First-principles data

## Sc₅In₂Si₂ [Cmce, orthorhombic]
r2SCAN results
electrons per atom (filled shells, Sc 3d): 1.9
band centre from the Fermi level (filled shells, Sc 3d): -1.62 eV
electrons per atom (filled shells, In 5s): 1.3
band centre from the Fermi level (filled shells, In 5s): -5.66 eV
electrons per atom (filled shells, In 5p): 2.5
band centre from the Fermi level (filled shells, In 5p): -1.90 eV